First-principles data

With r²SCAN+U+rVV10, we obtain for CaMn(C3H2O4)2·4H2O (C2/c) a modulus of rigidity of 14 GPa and an E of 37 GPa. With r²SCAN+U, we obtain for MnNa₃O₄ (Pmn2₁) a modulus of rigidity of 16 GPa and an E of 43 GPa.